{"compound": "Zr2TiGe2C2", "space_group": "P-3m1, No. 164", "method": "DFT (PBEsol)", "net magnetic moment μ [μB per atom]": 0.00}
{"compound": "ZnSiAs2", "space_group": "P-42c, No. 112", "method": "DFT (r2SCAN)", "net magnetic moment μ [μB per atom]": 0.00}
{"compound": "lanthanum bismuth nitride (La3BiN)", "space_group": "P63/mmc, No. 194", "method": "r²SCAN+rVV10", "remark": "the magnetic order is undecided", "net magnetic moment μ [μB per atom]": 0.11}
{"compound": "RhTi23O48", "space_group": "Cm", "method": "r²SCAN+U", "remark": "the magnetic order is undecided", "net magnetic moment μ [μB per atom]": 0.01}
{"compound": "lanthanum yttrium oxide (La2YO3)", "space_group": "P-3m1, No. 164", "method": "DFT (r2SCAN)", "net magnetic moment μ [μB per atom]": 0.00}
{"compound": "HfGeTe", "space_group": "P4/nmm, No. 129", "method": "DFT (r2SCAN)", "net magnetic moment μ [μB per atom]": 0.00}
{"compound": "magnesium cobalt aluminum oxide (MgCo2Al6O12)", "space_group": "I41/amd, No. 141", "method": "r²SCAN+U", "net magnetic moment μ [μB per atom]": 0.00}
{"compound": "KHf2Ti2N5", "space_group": "C2/m", "method": "DFT (PBEsol)", "net magnetic moment μ [μB per atom]": 0.00}